{"compound": "rhombohedral iridium(VI) oxide", "space_group": "R-3c", "method": "r²SCAN", "calculated band gap [eV]": 0.00}
{"compound": "rhombohedral Sb2I3Cl3", "space_group": "R3", "method": "r²SCAN+rVV10", "theoretical density [g/cm³]": 3.96, "cohesive energy [eV atom⁻¹]": 2.42}
{"compound": "orthorhombic MnAs2", "space_group": "I212121", "method": "r²SCAN+rVV10", "magnetic moment [μB per atom]": 0.00}
{"compound": "tetragonal CeFePN", "space_group": "P4/nmm", "method": "r²SCAN", "theoretical density [g/cm³]": 7.28, "cohesive energy [eV atom⁻¹]": 5.41, "DOS(E_F) [per eV per atom]": 0.315}